Simulation summary

Task: estimate the ωB97M-V//ωB97X-D3(BJ) result for non-resonant production of the Br⁺/F⁻ ion pair by electron impact on gaseous BrF (remark: not checked against measurements).
Answer: thermochemical threshold E$_{th}$(0 K) 10.86 eV

Q: What does r²SCAN-D4//ωB97X-D3(BJ) give for the gas-phase dissociative electron attachment e⁻ + SiF(NH2)3 → SiF(NH2)2⁻ + NH2 (remark: not checked against measurements)?
A: The thermochemical threshold E$_{th}$(0 K) is 3.68 eV.

Q: What does ωB97M-V//ωB97X-D3(BJ) give for the gas-phase electron-impact dissociative ionization SnH$_{2}$(NH$_{3}$) + e⁻ → SnH$_{2}$⁺ (weakly bound complex) + NH$_{3}$ + 2e⁻ (remark: not checked against measurements)?
A: The thermochemical threshold E$_{th}$(0 K) is 8.51 eV.

Task: estimate the CCSD(T)//ωB97X-D3(BJ) result for the gas-phase DEA pathway from S(NH$_{2}$)$_{2}$ to the fragment anion NH$_{2}$⁻ and its neutral counterpart H$_{2}$NS (remark: not checked against measurements).
Answer: thermochemical threshold E$_{th}$(0 K) 1.77 eV

Task: estimate the ωB97M-V//ωB97X-D3(BJ) result for the gas-phase dissociative ionization e⁻ + Ge(SH)4 → Ge(SH)3⁺ + SH + 2 e⁻ (remark: not checked against measurements).
Answer: thermochemical threshold E$_{th}$(0 K) 10.06 eV

Q: What does r²SCAN-D4//ωB97X-D3(BJ) give for the gas-phase dissociative electron attachment e⁻ + OsF3 → OsF2⁻ + F (remark: not checked against measurements)?
A: The thermochemical threshold E$_{th}$(0 K) is 1.77 eV.

Q: What does B2GP-PLYP-D3(BJ)//ωB97X-D3(BJ) give for the gas-phase dissociative electron attachment e⁻ + SnMe(OMe) → Sn(OMe) + CH3⁻ (remark: not checked against measurements)?
A: The thermochemical threshold E$_{th}$(0 K) is 2.48 eV.

Task: estimate the B2GP-PLYP-D3(BJ)//ωB97X-D3(BJ) result for the gas-phase dissociative ionization e⁻ + Ga(Me-amd) → Ga + Me-amd⁺ (rearranged) + 2 e⁻ (Me-amd: N,N'-dimethylacetamidinato) (remark: not checked against measurements).
Answer: thermochemical threshold E$_{th}$(0 K) 11.91 eV

Q: What does ωB97M-V//ωB97X-D3(BJ) give for the gas-phase dissociative electron attachment e⁻ + TaCl4(NEt2) → TaCl4⁻ + NEt2 (remark: not checked against measurements; a ground state's spin is unsure)?
A: The thermochemical threshold E$_{th}$(0 K) is 1.28 eV.

Task: estimate the r²SCAN-D4//ωB97X-D3(BJ) result for H atom elimination from RuH$_{2}$F$_{2}$ upon gas-phase electron capture to leave the RuHF$_{2}$⁻ anion (remark: not checked against measurements).
Answer: thermochemical threshold E$_{th}$(0 K) 0.69 eV

Q: What does ωB97M-V//ωB97X-D3(BJ) give for the gas-phase dissociative electron attachment e⁻ + Mg(SiH3)2 → Mg(SiH3)⁻ + SiH3 (remark: not checked against measurements)?
A: The thermochemical threshold E$_{th}$(0 K) is 1.27 eV.

Q: What does PBE0-D3(BJ)//ωB97X-D3(BJ) give for the ionizing electron–Hf(SH)$_{2}$ collision in the gas phase that yields the Hf(SH) cation, a neutral SH fragment and 2 free electrons (remark: not checked against measurements)?
A: The thermochemical threshold E$_{th}$(0 K) is 10.72 eV.

Q: What does PBE0-D3(BJ)//ωB97X-D3(BJ) give for the gas-phase ion-pair formation e⁻ + IrH2F → IrHF⁺ + H⁻ + e⁻ (remark: not checked against measurements)?
A: The thermochemical threshold E$_{th}$(0 K) is 11.83 eV.

Q: What does B2GP-PLYP-D3(BJ)//ωB97X-D3(BJ) give for the gas-phase dissociative ionization e⁻ + SnH2Et2 → SnH2Et⁺ + C2H5 + 2 e⁻ (remark: not checked against measurements)?
A: The thermochemical threshold E$_{th}$(0 K) is 9.66 eV.

Q: What does ωB97M-V//ωB97X-D3(BJ) give for electron-impact ion-pair formation from gas-phase InCl$_{2}$(NH$_{3}$) producing InCl$_{2}$⁻ and NH$_{3}$⁺ (remark: not checked against measurements)?
A: The thermochemical threshold E$_{th}$(0 K) is 7.71 eV.

Q: What does PBE0-D3(BJ)//ωB97X-D3(BJ) give for the gas-phase dissociative ionization e⁻ + Si(SiH3)Cl2 → SiCl2 + SiH3⁺ + 2 e⁻ (remark: not checked against measurements)?
A: The thermochemical threshold E$_{th}$(0 K) is 9.92 eV.

Q: What does B2GP-PLYP-D3(BJ)//ωB97X-D3(BJ) give for the gas-phase dissociative ionization e⁻ + ZnEt(tBu) → Zn(tBu)⁺ + C2H5 + 2 e⁻ (remark: not checked against measurements)?
A: The thermochemical threshold E$_{th}$(0 K) is 9.14 eV.

Task: estimate the B2GP-PLYP-D3(BJ)//ωB97X-D3(BJ) result for the gas-phase ion-pair formation e⁻ + AlMe2(NCO) → AlMe(NCO)⁺ + CH3⁻ + e⁻ (remark: not checked against measurements).
Answer: thermochemical threshold E$_{th}$(0 K) 10.34 eV

Task: estimate the B2GP-PLYP-D3(BJ)//ωB97X-D3(BJ) result for the gas-phase dissociative ionization e⁻ + AsH2(NEt2) → AsH2 + NEt2⁺ (rearranged) + 2 e⁻ (remark: not checked against measurements).
Answer: thermochemical threshold E$_{th}$(0 K) 7.29 eV

Task: estimate the PBE0-D3(BJ)//ωB97X-D3(BJ) result for the gas-phase dissociative electron attachment e⁻ + RuMe(CO) → RuMe⁻ + CO (remark: not checked against measurements).
Answer: thermochemical threshold E$_{th}$(0 K) 1.52 eV

Q: What does ωB97M-V//ωB97X-D3(BJ) give for the gas-phase ion-pair formation e⁻ + CF3C≡CF → CF3⁺ + C2F⁻ + e⁻ (parent molecule: tetrafluoropropyne) (remark: not checked against measurements)?
A: The thermochemical threshold E$_{th}$(0 K) is 11.14 eV.

Q: What does r²SCAN-D4//ωB97X-D3(BJ) give for the reaction CFBr$_{2}$I(g) + e⁻ → CBr$_{2}$I⁺(g) + F(g) + 2e⁻?
A: The thermochemical threshold E$_{th}$(0 K) is 11.91 eV.

Q: What does CCSD(T)//ωB97X-D3(BJ) give for dissociative electron attachment to gas-phase PCl$_{2}$Br yielding Cl⁻ and PClBr (remark: not checked against measurements)?
A: The thermochemical threshold E$_{th}$(0 K) is -0.34 eV.

Task: estimate the r²SCAN-D4//ωB97X-D3(BJ) result for the gas-phase dissociative ionization e⁻ + BH2(OMe) → BH2⁺ + OCH3 + 2 e⁻ (remark: not checked against measurements).
Answer: thermochemical threshold E$_{th}$(0 K) 14.22 eV

Q: What does B2GP-PLYP-D3(BJ)//ωB97X-D3(BJ) give for the gas-phase dissociative ionization e⁻ + Si(OMe)3(OEt) → Si(OMe)2(OEt)⁺ + OCH3 + 2 e⁻ (remark: not checked against measurements)?
A: The thermochemical threshold E$_{th}$(0 K) is 11.20 eV.

Task: estimate the CCSD(T)//ωB97X-D3(BJ) result for the gas-phase dissociative electron attachment e⁻ + SnCl(NH2)2 → SnCl(NH2)⁻ + NH2 (remark: not checked against measurements).
Answer: thermochemical threshold E$_{th}$(0 K) 0.31 eV

Task: estimate the PBE0-D3(BJ)//ωB97X-D3(BJ) result for the gas-phase dissociative ionization e⁻ + SiMe3(NHtBu) → SiMe3 + NHtBu⁺ (rearranged) + 2 e⁻ (remark: not checked against measurements).
Answer: thermochemical threshold E$_{th}$(0 K) 9.09 eV

Q: What does ωB97M-V//ωB97X-D3(BJ) give for cleavage of the AsH$_{2}$–vinyl bond upon electron attachment to the isolated molecule to give AsH$_{2}$ and the C$_{2}$H$_{3}$⁻ anion (remark: not checked against measurements)?
A: The thermochemical threshold E$_{th}$(0 K) is 2.32 eV.

Q: What does CCSD(T)//ωB97X-D3(BJ) give for the gas-phase dissociative electron attachment e⁻ + CBr3I → CBr3 + I⁻ (remark: not checked against measurements)?
A: The thermochemical threshold E$_{th}$(0 K) is -1.29 eV.

Task: estimate the PBE0-D3(BJ)//ωB97X-D3(BJ) result for the gas-phase dissociative ionization e⁻ + VCp → V + Cp⁺ + 2 e⁻ (remark: not checked against measurements; a ground state's spin is unsure).
Answer: thermochemical threshold E$_{th}$(0 K) 12.16 eV

Q: What does CCSD(T)//ωB97X-D3(BJ) give for the electron-induced loss of a singly charged fluorine cation from gas-phase CFClBr leaving neutral CClBr and 2 free electrons (remark: not checked against measurements)?
A: The thermochemical threshold E$_{th}$(0 K) is 21.42 eV.

Task: estimate the CCSD(T)//ωB97X-D3(BJ) result for the gas-phase DEA pathway from Hf(OH)$_{2}$ to the fragment anion OH⁻ and its neutral counterpart Hf(OH) (remark: not checked against measurements).
Answer: thermochemical threshold E$_{th}$(0 K) 3.89 eV